First-principles data

formula & space group & system & functional & remark & result & lab value \\
\hline
InSTe & Cmcm & (010) surface, 13.8 Å thick film & DFT-LDA & - & density of states within about 0.2 eV of the Fermi level 0.744 states/eV per atom & - \\
Ge$_{3}$LaNi & I4mm & (100) surface, 4.4 Å thick film & GGA-PBEsol & - & density of states within about 0.2 eV of the Fermi level 0.549 states/eV per atom & - \\
BiLaY & I4/mmm & (100) surface, 8.9 Å thick film & r²SCAN & - & density of states within about 0.2 eV of the Fermi level 1.191 states/eV per atom & - \\
Sc$_{3}$Zr & P6$_{3}$/mmc & - & r²SCAN & - & density of states within about 0.2 eV of the Fermi level 1.762 states/eV per atom & - \\
Ir$_{2}$Si$_{2}$Tb & I4/mmm & - & GGA-PBEsol & - & density of states within about 0.2 eV of the Fermi level 1.423 states/eV per atom; spin polarisation near the Fermi level -75.13 %; largest spin moment on one atom 5.881 μB & ordered moment 8.1 μB (I, for Tb) \\
Ba4Sr3Ca2 & C2/m & (110) surface, 12.5 Å film & GGA-PBEsol & doubtful & density of states within about 0.2 eV of the Fermi level 1.365 states/eV per atom & - \\
NbRuTa$_{2}$ & Fm$\bar{3}$m & (110) surface, 13.5 Å thick film & HISS+SOC & - & density of states within about 0.2 eV of the Fermi level 0.587 states/eV per atom & - \\
CHf$_{3}$Si & Cmcm & - & r2SCAN+SOC & - & density of states within about 0.2 eV of the Fermi level 0.473 states/eV per atom & - \\
perovskite CaIrO$_{3}$ & - & (001) surface, 7.9 Å thick film & HSE & - & density of states within about 0.2 eV of the Fermi level 0.346 states/eV per atom & - \\
Hf2Co6B & - & (111) film, about 9 Å thick (on the ordered crystal's own axes), with Ir for the outermost Co & GGA-PBEsol & - & density of states within about 0.2 eV of the Fermi level 0.847 states/eV per atom; spin polarisation near the Fermi level 14.35 %; largest spin moment on one atom 0.411 μB & - \\
AlMgY & P$\bar{6}$2m & - & r2SCAN+SOC & - & density of states within about 0.2 eV of the Fermi level 0.220 states/eV per atom & - \\
Ta3MoAs3P & Cm & (010) surface, 8.4 Å film & r²SCAN & - & density of states within about 0.2 eV of the Fermi level 0.486 states/eV per atom & - \\
BiN$_{2}$SnTi$_{4}$ & P$\bar{6}$m2 & (11$\bar{2}$0) surface, 4.8 Å thick film & r²SCAN & - & density of states within about 0.2 eV of the Fermi level 0.620 states/eV per atom & - \\
CoNiPt$_{2}$ & R$\bar{3}$m & - & r²SCAN & - & density of states within about 0.2 eV of the Fermi level 0.806 states/eV per atom; mean Fermi velocity 4.269 10⁵ m/s; spin polarisation near the Fermi level -57.20 %; largest spin moment on one atom 2.071 μB & - \\
AgCu$_{9}$ & C2/m & (010) surface, 7.2 Å thick film & HISS & doubtful & density of states within about 0.2 eV of the Fermi level 0.230 states/eV per atom & - \\
AuZn$_{2}$Zr & Fm$\bar{3}$m & (110) surface, 6.7 Å thick film & GGA-PBEsol & - & density of states within about 0.2 eV of the Fermi level 0.604 states/eV per atom & - \\
MnPd$_{4}$ & I4/m & (001) surface, 5.9 Å thick film & GGA-PBEsol & not the ground state & density of states within about 0.2 eV of the Fermi level 1.049 states/eV per atom; spin polarisation near the Fermi level 21.34 %; largest spin moment on one atom 4.108 μB & - \\
MnSbTe & P3m1 & - & rev-vdW-DF2+SOC & - & density of states within about 0.2 eV of the Fermi level 0.521 states/eV per atom; largest spin moment on one atom 2.979 μB; largest orbital moment on one atom, in size 0.068 μB & - \\
LaYRuCu & F-43m & (110) surface, 7.3 Å film & HSE & - & density of states within about 0.2 eV of the Fermi level 0.651 states/eV per atom & - \\
Mn3Si & Fm-3m & - & DFT-LDA & - & density of states within about 0.2 eV of the Fermi level 1.248 states/eV per atom; mean Fermi velocity 1.669 10⁵ m/s; spin polarisation near the Fermi level 51.84 %; largest spin moment on one atom 1.803 μB & ordered moment 1.72 μB (D0_3, for Mn, 4.2 K, C site) \\
Pd$_{5}$Pt & C2/m & (010) surface, 4.1 Å thick film & r²SCAN & - & density of states within about 0.2 eV of the Fermi level 2.502 states/eV per atom & - \\
Hf2Pt3Pd & P4mm & (110) surface, 4.8 Å film & r²SCAN & doubtful & density of states within about 0.2 eV of the Fermi level 0.496 states/eV per atom & - \\
C$_{3}$W$_{2}$Zr$_{2}$ & R$\bar{3}$m & (11$\bar{2}$0) surface, 6.3 Å thick film & r²SCAN & - & density of states within about 0.2 eV of the Fermi level 0.501 states/eV per atom & - \\
Ce$_{2}$O$_{2}$S & P$\bar{3}$m1 & (11$\bar{2}$0) surface, 7.8 Å thick film & GGA-PBEsol & - & density of states within about 0.2 eV of the Fermi level 2.431 states/eV per atom; spin polarisation near the Fermi level 88.25 %; largest spin moment on one atom 0.783 μB & - \\
Au$_{2}$Ga$_{2}$Zn & P$\bar{3}$m1 & (0001) surface, 5.3 Å thick film & TASK & - & density of states within about 0.2 eV of the Fermi level 0.436 states/eV per atom & - \\
GdHg & Pm$\bar{3}$m & (110) surface, 15.7 Å thick film & GGA-PBEsol & - & density of states within about 0.2 eV of the Fermi level 1.471 states/eV per atom; spin polarisation near the Fermi level -5.59 %; largest spin moment on one atom 7.210 μB & - \\
ZrTa3Al2C2 & P3m1 & (11-20) surface, 4.7 Å film & r2SCAN+SOC & - & density of states within about 0.2 eV of the Fermi level 0.550 states/eV per atom & - \\
NbPdZr$_{2}$ & P4/mmm & (110) surface, 4.7 Å thick film & HISS & doubtful & density of states within about 0.2 eV of the Fermi level 0.864 states/eV per atom & - \\
AsRhSr & P2$_{1}$3 & (001) surface, 13.0 Å thick film & r²SCAN & - & density of states within about 0.2 eV of the Fermi level 0.484 states/eV per atom & - \\
Ir$_{3}$Y & C2/m & (100) surface, 12.9 Å thick film & optPBE-vdW & - & density of states within about 0.2 eV of the Fermi level 0.968 states/eV per atom & - \\
CrTi$_{2}$Zn & P4/mmm & (110) surface, 6.5 Å thick film & r2SCAN+rVV10 & - & density of states within about 0.2 eV of the Fermi level 1.391 states/eV per atom & - \\
La$_{2}$Pd$_{2}$Te & P4/mbm & (100) surface, 11.7 Å thick film & mBEEF & - & density of states within about 0.2 eV of the Fermi level 0.427 states/eV per atom & - \\